Formula	Case	Method	Remark	Result
clean copper (111) surface	(tert-butylimido)tris(dimethylamido)tantalum adsorbed, 1.48 nm² surface unit cell	r2SCAN+rVV10	-	supercell dipole moment change due to adsorption, positive when the positive end points to the vacuum 0.99 e Å; work function change upon adsorption -1.21 eV; ΔZPE for adsorption 0.07 eV; molar entropy of adsorption (harmonic) at 250 °C and 1 bar -285 J/(mol K)
clean tungsten (110) surface	reaction Hf(NMe2)4 → C8H23HfN4* + H* (by C-H scission; Hf(NMe2)4 = tetrakis(dimethylamido)hafnium) at a full inhibitor layer of phenylphosphonic acid (bound by PhPO3H2 → PC6H6O3* + ½ H2; 2.0 per nm²), less one molecule per cell,, 1.48 nm² surface unit cell	r2SCAN+rVV10	not checked against measurements	apparent barrier (transition state vs. separated reactants) -2.28 eV; Ea from the adsorbed state 0.32 eV; change in transition-state energy on inhibition, inhibited minus uninhibited, most favourable site on each surface 1.34 eV; reaction energy from the separated reactants to the adsorbed products -2.95 eV